DFT results

Within r2SCAN, KMgH3 (space group Pm-3m) (at 600 K) is found to have a cubic anharmonicity of the forces at classical thermal amplitudes as a percentage of the harmonic term of 25, a percent of heat-carrying phonon scattering due to four-phonon processes of 14 and a percent of lattice heat conduction due to interband phonon tunneling of 8.
Within r2SCAN, CuAlO(AsO4) (space group P2_1/c) (600 K) is found to have a cubic anharmonicity of the forces at classical thermal amplitudes as a percentage of the harmonic term of 21, a percent of heat-carrying phonon scattering due to four-phonon processes of 20 and a percent of lattice heat conduction due to interband phonon tunneling of 19.
Within r2SCAN, ordered Ge0.5Si0.5S2 (space group I-4) (600 K) is found to have a cubic anharmonicity of the forces at classical thermal amplitudes as a percentage of the harmonic term of 22, a percent of heat-carrying phonon scattering due to four-phonon processes of 18 and a percent of lattice heat conduction due to interband phonon tunneling of 2.
LiBeBO3 (space group P-1) (300 K) was studied in r2SCAN, where its cubic anharmonicity of the forces at classical thermal amplitudes as a percentage of the harmonic term equals 14, its percent of heat-carrying phonon scattering due to four-phonon processes equals 9 and its percent of lattice heat conduction due to interband phonon tunneling equals 2.